{"formula": "M-phase (P21/c) ZrO2 (101) film with 5 layers of metal ions and vacuum on both sides", "case": "adsorbate-free", "xc": "r2SCAN+rVV10", "remark": "not checked against measurements", "mean cation Bader charge in cation layer 1 (counted from the surface, mean of both faces) [e]": 2.57, "mean cation Bader charge in cation layer 2 (counted from the surface, mean of both faces) [e]": 2.66, "mean cation Bader charge in cation layer 3 (counted from the surface, mean of both faces) [e]": 2.66}
{"formula": "free-standing Hf0.5Zr0.5O2 slab (parent phase: tetragonal P42/nmc, orientation: (001), cation layers: 3)", "case": "pristine surface, alternating planes of hafnium and zirconium, indexed using lattice parameters 3.6, 3.6 and 5.2 Å", "xc": "r2SCAN+rVV10", "remark": "not checked against measurements", "mean cation Bader charge in cation layer 1 (counted from the surface, mean of both faces) [e]": 2.59, "mean cation Bader charge in cation layer 2 (counted from the surface, mean of both faces) [e]": 2.65}
{"formula": "a free-standing (100) film of 6 cation layers cut from monoclinic (P21/c) HfO2", "case": "with 2 × (O replaced by 2 F) on each face per 27 Å² cell", "xc": "r2SCAN+rVV10", "remark": "not checked against measurements", "mean cation Bader charge in cation layer 1 (counted from the surface, mean of both faces) [e]": 2.75, "mean cation Bader charge in cation layer 2 (counted from the surface, mean of both faces) [e]": 2.67, "mean cation Bader charge in cation layer 3 (counted from the surface, mean of both faces) [e]": 2.66}